Computed values

compound	space group	case	method	remark	phonon thermal conductivity degradation (T = 300 K) [%]	extra thermal resistivity at T = 300 K [m K/kW]
AlSb	F-43m	As on Al's site, neutral, 1e20 defects/cm³	r²SCAN + T-matrix and Boltzmann transport	this method missed its lab check	66	31
GaAs (gallium arsenide)	-	phosphorus at the gallium position, defect charge +1, spin moment 1 μB, 1×10²⁰ defects per cm³, phonon-electron scattering not included	HSE06 (partly with r²SCAN force constants) + T-matrix and Boltzmann transport	the same calculation in r2SCAN missed its lab check on dopants that give free carriers; the defect's scattering is probably a little low; leaves out scattering by the defect's spin or reorientation; from a small supercell, whose images affect the defect strongly	62	36
AlAs (aluminum arsenide)	-	sulfur at the arsenic position, net charge +1 per defect, number density 1 x 10^20/cm^3, scattering by free charge carriers excluded	PBEsol (partly with r²SCAN force constants) + T-matrix and Boltzmann transport	the same calculation in r2SCAN missed its lab check on dopants that give free carriers; the defect's scattering is probably a little low	30	6.2
bixbyite indium oxide	-	copper at the indium position, In position of site symmetry S6, defect charge +2, defect density 1E20/cm³, electron-phonon scattering not included	HSE06 (partly with r²SCAN force constants) + T-matrix and Boltzmann transport	the same calculation in r2SCAN missed its lab check on dopants that give free carriers; the defect's scattering is probably a little low	8.8	7.5
GaN (gallium nitride)	-	hydrogen at the nitrogen position, q = 0, H displaced into an interstitial–vacancy-like geometry, n_def = 1 × 10²⁰ cm⁻³, isotropic average	r²SCAN + T-matrix and Boltzmann transport	this method missed its lab check	66	8.2
α-alumina	R-3c	magnesium in an interstitial position, direction-averaged, q = +2, n_def = 1e20 cm⁻³, carrier-phonon scattering not included	r²SCAN + T-matrix and Boltzmann transport	this method missed its lab check on dopants that give free carriers; the defect's scattering is probably a little low	18	5.6
AlN (aluminum nitride)	-	cerium at the aluminum position, direction-averaged, q = +1, n_def = 1e20 cm⁻³, carrier-phonon scattering not included	HSE06 (partly with r²SCAN force constants) + T-matrix and Boltzmann transport	the same calculation in r2SCAN missed its lab check on dopants that give free carriers; the defect's scattering is probably a little low	68	6.1
cubic BAs	F-43m	interstitial Cu, charge +1, no free-carrier scattering, 1e20 defects/cm³	PBEsol (partly with r²SCAN force constants) + T-matrix and Boltzmann transport	the same calculation in r2SCAN missed its lab check on dopants that give free carriers	88	5.8
ZnO (zinc oxide)	-	calcium at the zinc position, neutral defects, 1 × 10²⁰ cm⁻³, directionally averaged	PBEsol (partly with r²SCAN force constants) + T-matrix and Boltzmann transport	the same calculation in r2SCAN missed its lab check	18	4.9
InAs (indium arsenide)	-	chlorine at the arsenic position, net charge +2 per defect, number density 1 x 10^20/cm^3, scattering by free charge carriers excluded	r²SCAN + T-matrix and Boltzmann transport	this method missed its lab check on dopants that give free carriers; the defect's scattering is probably a little low; the host's gap nearly or wholly closes in this functional	55	50
zinc-blende GeSi	-	magnesium at the germanium position, ordered configuration, charge state 0, spin S = 2/2, n_def = 1 × 10²⁰ cm⁻³	HSE06 (partly with r²SCAN force constants) + T-matrix and Boltzmann transport	the same calculation in r2SCAN missed its lab check; leaves out scattering by the defect's spin or reorientation; the change in the bonds probably reaches beyond the atoms calculated; rough, as its electronic state depends on the k-points; the real, disordered material conducts heat much less well	66	15
cubic boron nitride	-	sodium in an interstitial position, net charge +1 per defect, number density 1 x 10^20/cm^3, scattering by free charge carriers excluded	PBEsol (partly with r²SCAN force constants) + T-matrix and Boltzmann transport	the same calculation in r2SCAN missed its lab check on dopants that give free carriers; the defect's scattering is probably a little low	63	2.0